Calculated properties

We ran ωB97M-V//ωB97X-D3(BJ) on the gas-phase dissociation SiF4(NH3)⁺ (in loosely held pieces) → SiF3(NH3) + F⁺ (remark: not checked against measurements) and found that its 0 K dissociation energy is 14.21 eV. When the gas-phase dissociation SiH(NCO)⁻ → SiH + NCO⁻ is calculated with ωB97M-V//ωB97X-D3(BJ) (remark: not checked against measurements), the 0 K dissociation energy is 2.36 eV. We ran ωB97M-V//ωB97X-D3(BJ) on the gas-phase dissociation (CF3CO)2O⁺ → CF3C(O)OCO⁺ (as loosely held pieces) + CF3 (parent molecule: trifluoroacetic anhydride) (remark: not checked against measurements) and found that its 0 K dissociation energy is -0.03 eV. We ran ωB97M-V//ωB97X-D3(BJ) on the gas-phase dissociation Sr(C5Me5)2⁻ → Sr(C5Me5) + C5Me5⁻ (remark: not checked against measurements; more diffuse functions might bind the anion more) and found that its 0 K dissociation energy is 2.35 eV. When the gas-phase dissociation TiCl4(PH3)⁺ (in loosely held pieces) → TiCl3(PH3)⁺ + Cl is calculated with ωB97M-V//ωB97X-D3(BJ) (remark: not checked against measurements; DFT may falsely share the charge between the ion's pieces), the 0 K dissociation energy is 1.45 eV. When the gas-phase dissociation InCl2(NEt2)⁺ → InCl2⁺ + NEt2 is calculated with ωB97M-V//ωB97X-D3(BJ) (remark: not checked against measurements; the ion is at best metastable), the 0 K dissociation energy is 2.73 eV. We ran ωB97M-V//ωB97X-D3(BJ) on Si(SiH3)⁻ formation by gas-phase elimination of atomic F from Si(SiH3)F⁻ (remark: not checked against measurements) and found that its 0 K dissociation energy is 5.60 eV. We ran ωB97M-V//ωB97X-D3(BJ) on the gas-phase fragmentation pathway [ReO]⁺ → [O]⁺ + Re (remark: not checked against measurements; a ground state's spin is unsure) and found that its 0 K dissociation energy is 10.21 eV.